First-principles data

| compound | space group | case | functional | remark | result |
|---|---|---|---|---|---|
| Si(100)-(2×1), with one Cl on each dimer atom | - | recoil ejection of SiCl from the surface, kick 50° from the outward normal at a random open azimuth to the group SiCl as a whole, which has 3 Si-Si bonds to the surface and whose Si lies 1.94 Å below the highest atom, 1.18 nm² cell at 0 K, one trajectory after a recoil of 8.587 eV | r2SCAN molecular dynamics | may be off, as the trajectory didn't conserve energy well | change in potential energy ΔU at t = 17.38 fs 1.97 eV; change in potential energy ΔU at t = 38.41 fs 4.87 eV; change in potential energy ΔU at t = 80.35 fs 6.42 eV; change in potential energy ΔU at t = 148.12 fs 6.72 eV; change in potential energy ΔU at t = 271.34 fs 6.49 eV; change in potential energy ΔU at t = 501.87 fs 7.29 eV |
| isolated Pt adatom on Cu(100) under 3% biaxial compressive strain | - | - | r2SCAN+rVV10 | - | place-exchange energy with a surface atom -0.538 eV |
| aqueous SiF3-H + NH2O⁻ reaction (Si-H bond broken) | - | 1 M etchant, 3 more waters treated explicitly, associative channel | ωB97M-V/C-PCM//B3LYP-D4 | this method missed its lab check; the change with temperature is unreliable | log₁₀(k_TST/s⁻¹) per bond (80 °C, [etchant] = 1 M) 4.2 |
| a Ga vacancy near the interface of Al2SiO5 on GaN(0001) | - | 0.8 Å into the GaN from interface 1, the Ga face, (0001), of GaN against Al2SiO5, at a site bonded to 3 N + 1 O | HSE06 | one site in one model; a metastable level; the defect moves or rebonds away from this site; includes a wider rearrangement of the stack; not converged with the cell's size; this method missed its lab check; includes rebonding | vertical CTL from q = +3 to q = +2 with respect to the GaN VBM 2.98 eV; E_relax after vertical transition (+3 → +2) 1.50 eV; vertical CTL from q = +2 to q = +3 with respect to the GaN VBM 0.12 eV; E_relax after vertical transition (+2 → +3) 1.37 eV; offset ΔQ of the potential energy minima in the configuration coordinate diagram, +3/+2 5.0 amu^½ Å |
| Si0.5Ge0.5(100)-2×1 with 1 ML of Cl (one on every dimer atom) | - | C atom (in C2H5; bonded to 2 H and C, and to Ge of the surface) of reacted ZnEt2 (split into C2H5ClZn (with Cl from the slab, on Cl) and C2H5 (on Ge)), at a coverage of 0.82/nm² | r2SCAN+rVV10 | one random arrangement of the alloy; other products may be lower | r(C-H) 1.09 Å; C–C bond length 1.52 Å; distance from adsorbate C to the bonded surface Ge atom 1.98 Å; vertical position with respect to the top non-H surface atom prior to adsorption 0.0 Å |
| Al(C2H5)* on Al/Cu-terminated η2-CuAl(001), Miller indices in the b < c < a setting | - | - | rev-vdW-DF2 | - | shortest Al(adsorbate)–Al(surface) bond length 2.65 Å; d(Al_ads–Cu_surf), shortest 2.74 Å; d(Al–C) in the adsorbate 2.00 Å; d(C–H) in the adsorbate 1.10 Å; internal C-C bond length of the adsorbate 1.53 Å |
| F⁻/NH4⁺-driven aqueous cleavage of the Si-O bond in the SiO_xN_y model cluster Si(NH2)(OH)2-OSiH3 | - | reactants plus 3 explicit H2O, preformed etchant complex conc. 1 M, associative mechanism | ωB97M-V/C-PCM//B3LYP-D4 | this method missed its lab check | Gibbs free energy of activation ΔG‡ at 25 °C for the greatest climb from the reactants or any previously reached minimum 56.6 kJ mol⁻¹; decadic logarithm of the Eyring–Polanyi rate per bond in s⁻¹ at 25 °C with the pre-formed etchant complex at 1 mol dm⁻³ 2.9 |
| Si(CH3)3(N(C(CH3)(NCH3))(CH3))(ads) → Si(CH3)2(N(C(CH3)(NCH3))(CH3))(ads) + CH3(ads) on Co(0001) | - | - | RPBE//rev-vdW-DF2 | - | apparent activation energy relative to the gas-phase reactant 2.28 eV |
| adsorbate-free α-quartz SiO2(0001) closed by ≡Si-O-Si≡ bridges | - | gain peak (mostly the antisymmetric C-H stretch of CH3 bonded to Si) in the infrared difference spectrum (after less before, reacting groups only, field normal to the surface, 20 cm-1 line width) of the step SiMe3(NMe2) → SiMe3* + NMe2*, lateral cell size 1.4 nm² | r2SCAN+rVV10 | such values missed their lab check in r2SCAN+rVV10; the product may have lower forms | harmonic frequency 3100 cm^-1 |
| wurtzite ZnO | P63mc | Tc on Zn's site, in its lowest form at each charge | HSE06 | the spin is unsure; not checked against measurements | lowest principal value of the force dipole tensor at defect charge q = +2, Fermi level at the top of the valence band (positive when it dilates the crystal) 6.2 eV; elastic dipole tensor, middle principal component, q = +2, EF at VBM, positive if the defect expands the lattice 11.4 eV; largest principal value of the elastic dipole tensor in charge state +2 with the Fermi level at the VBM (positive for lattice expansion) 12.1 eV |
| a-HfO2 (6.7 F/nm²) | - | F atom (bonded to Si) of intact adsorbed SiF4, at a coverage of 0.84/nm² | r2SCAN on r2SCAN+rVV10 geometries | one small patch, and a learned potential made the glass; the surface is metastable, as it has a lower form; a bond of the surface opens | ground-state q_Bader(F) -0.82 e; atoms-in-molecules (AIM) charge on F with the core vacancy present and its charge counted 0.01 e; extra electrons in the adsorbate's Bader volumes with the core hole relative to the ground state (overestimate of charge transfer) 0.17 |
| reaction Al(CH3)2Cl* → Al(CH3)Cl* + CH3* on Al-terminated γ-TiAl(110) precovered with 4.4 N(CH3)2 per nm² | - | simulation cell of 1.37 nm² in the surface plane | harmonic transition-state theory on RPBE//rev-vdW-DF2 | may be too fast, as any rise to the separated fragments isn't counted | log10 of the reactive sticking coefficient at 300 °C, neglecting site blocking by the layer -32.4 |